Computed values

* barium calcium indium antimonide (Ba₂CaIn₂Sb₄) (#12): r²SCAN volume 33.7 Å³ per atom